Simulation summary

At the r2SCAN level, Y4MgAuZn2 (R-3m) shows a partial DOS of Y 4d states at EF per eV and Y atom of 0.95, a partial DOS of Au 5d states at EF per eV and Au atom of 0.095 and a partial DOS of Zn 3d states at EF per eV and Zn atom of 0.011.